{"formula": "CaZnGe", "sg": "P63/mmc", "case": "(0001) face", "xc": "r2SCAN", "workfunction [eV]": 1.59}
{"formula": "NbMo", "sg": "Cmmm", "case": "(111) face", "xc": "r2SCAN", "workfunction [eV]": 4.48}
{"formula": "Li6Si", "sg": "R-3m", "case": "(0001) face", "xc": "r2SCAN", "workfunction [eV]": 3.07}
{"formula": "CrB-type ZrAl", "sg": "Cmcm", "case": "(100) face", "xc": "r2SCAN", "workfunction [eV]": 3.20}